First-principles data

Q: What does DFT-r2SCAN give for the Σ3 (112) symmetric tilt grain boundary about the [1-10] axis in CsCl-type NiAl, with P substituting for Ni (areal solute density 2.49 atoms/nm²)?
A: The shortest phosphorus-nickel distance is 2.14 Å, the shortest phosphorus-aluminum distance is 2.34 Å, the net Bader charge of the P solute atom is -1.78 e and the extra boundary-normal displacement of the grains compared with the clean boundary (positive = expansion) is 0.13 Å.